Simulation summary

monoclinic ZrO2 (space group P21/c), F on O's site next to interstitial F, charge -1, spin 1/2, on the O site with 3 Zr at a mean 2.09 Å, about C1 symmetry, nucleus: Zr with 7 O at 2.05 to 2.21 Å, 4.08 Å from the atom with the most spin / DFT-HSE06 (remark: hardly checked against measurements for such a metal; much of the isotropic part may be the PAW potential's error; the isotropic part is numerically unsure by about 3 MHz; the orbital term is left out, and may be large; the isotropic part lacks core polarization) / a_iso(⁹¹Zr) -6.14 MHz
ordered Hf0.5Zr0.5O2 (space group #7), Ta-on-Hf substitution (Ta_Hf), polar orthorhombic phase, Hf and Zr in alternate (001) planes, charge 0, spin 1/2, about C1 symmetry, nucleus: Zr with 7 O at 2.04 to 2.26 Å, 3.92 Å from the atom with the most spin / r²SCAN on HSE06 geometries (remark: hardly checked against measurements for such a metal; the isotropic part is numerically unsure by about 3 MHz; the isotropic part lacks core polarization; in a test radical the isotropic part was over 25% off the all-electron value) / a_iso(⁹¹Zr) -3.38 MHz